Simulation summary

According to rev-vdW-DF2, MoOF<sub>2</sub>/Mo(110) (remark: some starts fell apart, so it may be short-lived) has a zero-point energy change on adsorption of 0.03 eV, a net Bader charge on the adsorbate of -1.22 e, a work function change on adsorption (one adsorbate per 1.12 nm²) of 0.45 eV and a highest harmonic wavenumber of the adsorbate of 594 cm-1. At the rev-vdW-DF2 level, SiBr<sub>3</sub>N(CH<sub>3</sub>)<sub>2</sub> on Si-terminated tetragonal MoSi<sub>2</sub>(112) shows a zero-point energy change on adsorption of 0.03 eV, a net Bader charge on the adsorbate of -0.03 e, a work function change on adsorption (one adsorbate per 1.24 nm²) of -0.71 eV and a highest harmonic wavenumber of the adsorbate of 3036 cm-1. According to rev-vdW-DF2, HF adsorbed on Al/Ni-terminated NiAl(110) has a zero-point energy change on adsorption of 0.02 eV, a net Bader charge on the adsorbate of -0.13 e, a work function change on adsorption (one adsorbate per 0.94 nm²) of 0.08 eV and a highest harmonic wavenumber of the adsorbate of 3321 cm-1. According to rev-vdW-DF2, Ru(hfac)2(CO)2 adsorbed on Ru(0001) (hfac: hexafluoroacetylacetonate) has a zero-point energy change on adsorption of -0.14 eV, a net Bader charge on the adsorbate of -1.81 e, a work function change on adsorption (one adsorbate per 1.59 nm²) of 0.22 eV and a highest harmonic wavenumber of the adsorbate of 3057 cm-1. According to rev-vdW-DF2, atomic Cl adsorbed on N/Ti-terminated TiN(100) has a zero-point energy change on adsorption of 0.03 eV, a net Bader charge on the adsorbate of -0.68 e, a work function change on adsorption (one adsorbate per 1.07 nm²) of 0.94 eV and a highest harmonic wavenumber of the adsorbate of 255 cm-1. At the rev-vdW-DF2 level, SiH<sub>3</sub>OCH(CH<sub>3</sub>)<sub>2</sub>(ads) on TiSi<sub>2</sub>(021) (C49 structure, Si termination, a < c < b) shows a zero-point energy change on adsorption of 0.03 eV, a net Bader charge on the adsorbate of -0.07 e, a work function change on adsorption (one adsorbate per 1.36 nm²) of -0.91 eV and a highest harmonic wavenumber of the adsorbate of 3018 cm-1. According to rev-vdW-DF2, AlCpCl2 adsorbed on Al-terminated Al3Ti(110) has a zero-point energy change on adsorption of -0.02 eV, a net Bader charge on the adsorbate of -1.32 e, a work function change on adsorption (one adsorbate per 1.4 nm²) of -0.06 eV and a highest harmonic wavenumber of the adsorbate of 3131 cm-1. According to rev-vdW-DF2, WI<sub>3</sub> on Si-terminated tetragonal WSi<sub>2</sub>(112) has a zero-point energy change on adsorption of 0.02 eV, a net Bader charge on the adsorbate of -0.79 e, a work function change on adsorption (one adsorbate per 1.24 nm²) of 0.25 eV and a highest harmonic wavenumber of the adsorbate of 176 cm-1.